DFT results

With transition-state theory on rev-vdW-DF2//r2SCAN+rVV10, we obtain for the reaction O-[C3H9Si]* + Hf(MeCp)2Me(OMe) → O-Hf(MeCp)2(OMe)* + [C3H9Si]Me (Hf(MeCp)2Me(OMe) = methoxo(methyl)bis(methylcyclopentadienyl)hafnium) at a full inhibitor layer of (dimethylamino)trimethylsilane (bound by SiMe3(NMe2) + H* → SiC3H9* + C2H7N; 2.8 per nm²), less one molecule per cell, on amorphous SiO<sub>2</sub> with 4.1×10¹⁴ OH/cm² (1.45 nm² cell, gas at 10 Pa) (remark: not checked against measurements; a spectator ligand has slipped on or left its metal; an unconfirmed saddle; one patch of a glass that a learned potential made; the separated products may be too high; the slab has a lower form; with estimated vibrations) a log10 of the site-normalised net rate (s⁻¹) at 150 °C, parallel reactions not considered of -21.5, a log10 of the site-normalised net rate (s⁻¹) at 250 °C, parallel reactions not considered of -18.2 and a log10 of the site-normalised net rate (s⁻¹) at 350 °C, parallel reactions not considered of -15.9.

With transition-state theory on rev-vdW-DF2//r2SCAN+rVV10, we obtain for the reaction [C2F3O2]* + HfCl4 → Cl* + [C2F3O2]HfCl3* at a full inhibitor layer of CF3COOH (bound by CF3COOH + OH* → C2O2F3* + H2O; 4.2 per nm²), less one molecule per cell, on amorphous HfO2 with 6.7 OH per nm² (1.19 nm² cell, gas at 10 Pa) (remark: not checked against measurements; an unconfirmed saddle; one patch of a glass that a learned potential made; the product can fall back, so it assumes a further step that takes 1 s; with estimated vibrations) a log10 of the site-normalised net rate (s⁻¹) at 150 °C, parallel reactions not considered of -11.7, a log10 of the site-normalised net rate (s⁻¹) at 250 °C, parallel reactions not considered of -12.2 and a log10 of the site-normalised net rate (s⁻¹) at 350 °C, parallel reactions not considered of -12.6.

With transition-state theory on optB88-vdW//r2SCAN+rVV10, we obtain for the reaction O-H* + Hf(MeCp)2Me2 → O-Hf(MeCp)2Me* + CH4 (Hf(MeCp)2Me2 = dimethylbis(methylcyclopentadienyl)hafnium) on β-Si3N4(0001) with 6.0 OH and 6.0 NH per nm² (1.50 nm² cell, gas at 10 Pa) (remark: r2SCAN+rVV10 missed its lab check on sticking probabilities; the slab has a lower form) a log10 of the site-normalised net rate (s⁻¹) at 150 °C, parallel reactions not considered of 3.4, a log10 of the site-normalised net rate (s⁻¹) at 250 °C, parallel reactions not considered of 2.5, a log10 of the site-normalised net rate (s⁻¹) at 350 °C, parallel reactions not considered of 1.9 and a log10 of the site-normalised net rate (s⁻¹) at 450 °C, parallel reactions not considered of 1.4.

With transition-state theory on optB88-vdW//r2SCAN+rVV10, we obtain for the reaction Ru(EtCp)(NC4H4) → C11H12NRu* + H* (by C-H scission; Ru(EtCp)(NC4H4) = (ethylcyclopentadienyl)(pyrrolyl)ruthenium) at a full inhibitor layer of acetylacetone (enol) (bound by Hacac → C5H7O2* + ½ H2; 2.5 per nm²) on bare Ru(0001) (1.57 nm² cell, gas at 10 Pa) (remark: not checked against measurements; a spectator ligand has slipped on or left its metal; an unconfirmed saddle; assumes that the H is carried off; other bonds change too; the inhibitors move aside, over an unknown barrier; the top may be a constrained point on the way into the layer; with estimated vibrations) a log10 of the site-normalised net rate (s⁻¹) at 150 °C, parallel reactions not considered of -12.1, a log10 of the site-normalised net rate (s⁻¹) at 250 °C, parallel reactions not considered of -10.1 and a log10 of the site-normalised net rate (s⁻¹) at 350 °C, parallel reactions not considered of -8.7.

Calculations on the reaction HfCl4 → HfCl3* + Cl* at a full inhibitor layer of butanethiol (bound by BuSH → C4H9S* + ½ H2; 5.9 per nm²) on bare Mo(110) (1.54 nm² cell, gas at 10 Pa) with transition-state theory on optB88-vdW//r2SCAN+rVV10 (remark: not checked against measurements; from a constrained structure, not a true saddle; the final products' energy is unknown; the inhibitors move aside, over an unknown barrier; the top may be a constrained point on the way into the layer; with estimated vibrations) yield a log10 of the site-normalised net rate (s⁻¹) at 150 °C, parallel reactions not considered of -36.6, a log10 of the site-normalised net rate (s⁻¹) at 250 °C, parallel reactions not considered of -29.6 and a log10 of the site-normalised net rate (s⁻¹) at 350 °C, parallel reactions not considered of -24.8.

With transition-state theory on ωB97M-V//r2SCAN+rVV10, we obtain for the reaction [CH3O3S]* + MoO2Cl2 → Cl* + [CH3O3S]MoO2Cl at a full inhibitor layer of methanesulfonic acid (bound by MeSO3H + OH* → CH3SO3* + H2O; 3.6 per nm²) on amorphous Al2O3 with 7.2 OH per nm² (1.11 nm² cell, gas at 10 Pa) (remark: not checked against measurements; from a constrained structure, not a true saddle; one patch of a glass that a learned potential made; the slab has a lower form; the true top may be higher; with estimated vibrations) a log10 of the site-normalised net rate (s⁻¹) at 250 °C, parallel reactions not considered of -3.8, a log10 of the site-normalised net rate (s⁻¹) at 400 °C, parallel reactions not considered of -2.1 and a log10 of the site-normalised net rate (s⁻¹) at 550 °C, parallel reactions not considered of -1.4.

With transition-state theory on rev-vdW-DF2//r2SCAN+rVV10, we obtain for the reaction MoCl5 → MoCl4* + Cl* at a full inhibitor layer of butyltrihydroxysilane (bound by Si(nBu)(OH)3 → SiC4H11O3* + ½ H2; 5.4 per nm²) on bare W(110) (1.48 nm² cell, gas at 10 Pa) (remark: not checked against measurements; each molecule is taken to wait as the bound ion; from a constrained structure, not a true saddle; the adsorbed precursor is ionized, so this holds only at about one per cell; the final products' energy is unknown; the inhibitors move aside, over an unknown barrier; with estimated vibrations) a log10 of the site-normalised net rate (s⁻¹) at 250 °C, parallel reactions not considered of -44.0, a log10 of the site-normalised net rate (s⁻¹) at 400 °C, parallel reactions not considered of -33.6 and a log10 of the site-normalised net rate (s⁻¹) at 550 °C, parallel reactions not considered of -27.8.